Simulation summary

zinc-blende ZnS, neutral S vacancy, 32-atom host supercell by HSE06@PBE -> calculated widest gap near the Fermi level 2.987 eV, calculated gap between filled and empty levels 2.987 eV [lab value: undoped ZnS (zincblende, F-43m): band gap 3.66 eV (300 K, direct)]
ZrGe3O8 (Immm, orthorhombic), substitutional Bi on the Ge site (site 2 of 2), 1-in-6 replacement by r²SCAN (remark: doubtful) -> calculated widest gap near the Fermi level 0.297 eV